Calculated properties

We ran r2SCAN-D4//ωB97X-D3(BJ) on ion-pair production in the gas phase (e + FeOF → FeO⁺ + F⁻ + e) (remark: not checked against measurements; a ground state's spin is unsure) and found that its 0 K thermochemical threshold energy is 10.43 eV.

We ran CCSD(T)//ωB97X-D3(BJ) on the loss of Cl⁻ from InFCl on gas-phase electron attachment to leave neutral InF (remark: not checked against measurements) and found that its 0 K thermochemical threshold energy is -1.89 eV.